Simulation summary

Crystal, Space group, System, Functional, Remark, E_form [eV]
O6ThTiZr, Cm, "neutral vacancy on the Th sublattice, 36-atom cell, from the pure elements", r²SCAN+D3(BJ)-ATM, -, 19.52
Mo4TaW2, I4mm, "neutral Ta-on-W antisite (8-fold site), 35-atom cell, from the pure elements", rev-vdW-DF2, doubtful: it includes the strain energy of another functional's geometry, -0.52
Ta2VFe3, R-3m, "neutral V-on-Fe antisite, 24-atom cell, from the pure elements", optPBE-vdW, doubtful: it includes the strain energy of another functional's geometry, 0.10
Al5PdY3, P31m, "neutral vacancy on the Al sublattice (6-fold site), 27-atom cell, from the pure elements", DFT-LDA, doubtful: it includes the strain energy of another functional's geometry, 2.59
Na2TiTeO6, R-3, "neutral Te-on-Ti antisite, 40-atom cell, from the pure elements", BEEF-vdW, -, 7.29
GeSe6Sn5, C2/m, "neutral Sn-on-Se antisite (site 1 of 2), 36-atom cell, from the pure elements", GAM, doubtful: it includes the strain energy of another functional's geometry, 1.85
La3Y2LuO9, P3m1, "neutral Y vacancy (site 1 of 2), 30-atom cell, from the pure elements", hybrid DFT (HSE06), doubtful: it includes the strain energy of another functional's geometry, 13.15
Sn4As3S, Cmmm, "neutral B interstitial, 32-atom cell, from the pure elements", vdW-DF2, doubtful: it includes the strain energy of another functional's geometry, 2.80
Ca3Mg3In8, C2/m, "neutral Mg vacancy (next to 4 In and 4 Mg), 28-atom cell, from the pure elements", r²SCAN+SOC, doubtful: it includes the strain energy of another functional's geometry, 0.79
Al3Hf2Rh, R-3m, "neutral Rh-on-Hf antisite, 24-atom cell, from the pure elements", DFT (r2SCAN), -, -0.16
Ba3BiO9Rh2, P-3m1, "neutral vacancy on the Ba sublattice (site 2 of 2), 30-atom cell, from the pure elements", MACE-MPA-0 (machine-learned potential), -, 6.93
Pt3Ag, C2/m, "neutral O interstitial, 36-atom cell, Ag-rich", r²SCAN+D3(BJ), doubtful: it includes the strain energy of another functional's geometry, 1.26
MgN4Nb2Sc, P2/m, "neutral vacancy on the Sc sublattice, 32-atom cell, from the pure elements", DFT (PBEsol), -, 4.57
Cu2MgO8P2, C2, "neutral vacancy on the O sublattice (site 2 of 4), 52-atom cell, from the pure elements", DFT (r2SCAN), -, 4.06
Fe4HfPd, F-43m, "neutral Pd-on-Hf antisite, 24-atom cell, from the pure elements", MACE-MPA-0 (machine-learned potential), -, 1.71
CrO4ScZn, Imma, "neutral Zn-on-Sc antisite, 28-atom cell, from the pure elements", DFT (PBEsol), -, 5.65
BaOSr2, Fd-3m, "neutral native O interstitial, 32-atom cell, from the pure elements", DFT (PBEsol), doubtful, -5.17
AlGa5In2P8, P3m1, "neutral vacancy on the In sublattice (site 1 of 2), 48-atom cell, from the pure elements", r²SCAN+D3(BJ)-ATM, -, 3.63
CsB3H3, Fm-3m, "neutral B vacancy, 28-atom cell, from the pure elements", revTPSS, doubtful: it includes the strain energy of another functional's geometry, 3.20
WMo3C2, P2, "neutral Mo vacancy (site 1 of 3), 24-atom cell, from the pure elements", DFT (r2SCAN), -, 2.35
C3OSc8Se3, R-3m, "neutral native Sc interstitial, 30-atom cell, from the pure elements", DFT-LDA, doubtful: it includes the strain energy of another functional's geometry, 1.67
AlFe8, I4/mmm, "neutral O in an interstitial position, 27-atom cell, Al-rich", hybrid DFT (HSE06), doubtful: it includes the strain energy of another functional's geometry, -1.17
HgS3SeZn3, R3m, "neutral Hg-on-S antisite (site 3 of 3), 32-atom cell, from the pure elements", rev-vdW-DF2, doubtful: it includes the strain energy of another functional's geometry, 2.87
W2MoAl3N6, P3m1, "neutral N vacancy (site 2 of 6), 48-atom cell, from the pure elements", DFT (PBEsol), -, 2.30